Computed values

Calculations on AuCu₃Sn₄ [No. 12] with RPBE yield an electronic DOS in a window of about ±0.2 eV centered on the Fermi energy of 0.311 states/eV per atom.
With PBE+D3(BJ), we obtain for a 2D form of WSeTe [No. 6] (2-layer) an ionization energy of 4.73 eV.
With HSE06@PBE, we obtain for the wurtzite GeC(101̄0) surface [No. 186] (hydrogen-terminated film, 8.4 Å thick) a calculated lowest direct band-gap energy E_dir of 3.599 eV.
Calculations on a neutral Al vacancy (2-fold site) in EuCoPdAl9 [P-6m2] (24-atom cell, from the pure elements) with PBEsol yield a formation energy of 1.28 eV.
With SevenNet-l3i5 (machine-learned potential), we obtain for the AlGa₂PAs₂(100) surface [No. 44] (6.0 Å thick) a surface energy of 0.70 J/m².
Calculations on the MnCoPdNi(110) surface [No. 25] (8.5 Å thick) with WC yield a net spin moment of 1.60 μ_B/atom.
Calculations on a neutral sulfur monovacancy in NbWS₂Se₂ [No. 187] (24-site supercell) with LDA (remark: doubtful: the average over energy may be far from the value at the Fermi level itself, and can even change the other way) yield an electronic DOS in a window of about ±0.4 eV centered on the Fermi energy of 0.493 states/eV per atom.
With revPBE, we obtain for the CaInAl₂As(112̄0) surface [No. 156] (8.8 Å thick) (remark: doubtful: it includes the strain energy of another functional's geometry) a surface energy of 0.37 J/m².
With LDA, we obtain for a neutral tellurium monovacancy in Zr₃Te₂S [No. 155] (24-site supercell, all Δμ = 0 relative to the elemental phases) (remark: doubtful: it includes the strain energy of another functional's geometry) a formation energy of 4.44 eV.
Calculations on a (001) surface slab of KO₄Cl (about 7 Å thick, with selenium in place of the outermost oxygen) with HSE06@PBE yield a calculated lowest direct band-gap energy E_dir of 2.362 eV.
Calculations on the SrH₂(110) surface [No. 225] (8.3 Å thick) with r2SCAN yield a conduction band minimum below the vacuum level of 1.55 eV.
With LDA, we obtain for the ordered Hf₀.₅Zr₀.₅N(001) surface [No. 141] (9.0 Å thick) (remark: doubtful: it includes the strain energy of another functional's geometry) a surface energy of 1.91 J/m².